| crystal | space group | case | method | remark | average electron effective mass [m₀] |
|---|---|---|---|---|---|
| SnZnO2 | Imma | - | r2SCAN+D3(BJ) | - | 0.26 |
| ZnPb4S2Se3 | R-3m | - | optB88-vdW | doubtful | 0.12 |
| C10H6Ga2F4N4 | C2/m | - | r2SCAN+rVV10 | - | 2.82 |
| Sn2SrBa2O7 | I4/mmm | under 15 GPa pressure | MS-PBEl | - | 0.39 |
| SrPbPBr | R3m | +1.5% [1-100] uniaxial strain | rev-vdW-DF2 | - | 0.28 |
| Al7P6Sb | Cm | - | BEEF-vdW | doubtful | 0.35 |
| Sc6O6SeS2 | P-31m | - | DFT-r2SCAN | - | 0.80 |
| Pb2AlTaO6 | P4/mmm | - | DFT-PBEsol | doubtful | 0.41 |
| TiCaSrO4 | Cmcm | - | PBEsol+U | doubtful | 0.65 |
| C9H9ClO3 | P21 | under 1 GPa pressure | r2SCAN+D3(BJ) | doubtful: two programs disagree under rVV10 | 5.96 |
| ullmannite-type BiIrS | - | -3.6% axial strain along [001] at fixed cross-section | r2SCAN+D3(BJ)+SOC | - | 0.39 |
| Pb4SSe2Te | C2/m | +1.5% biaxial strain in the (001) plane | DFT-PBEsol | doubtful | 0.12 |
| PtF4 | I41md | +0.75% [110] uniaxial strain | DFT-PBEsol | doubtful: the cell may not be fully relaxed | 3.90 |
| WLa2O6 | C2/m | - | DFT-r2SCAN | - | 2.64 |
| AuBSe2 | I-42d | - | DFT-PBEsol | - | 0.09 |
| PbZrO3 | Amm2 | - | DFT-HSE06 | - | 0.35 |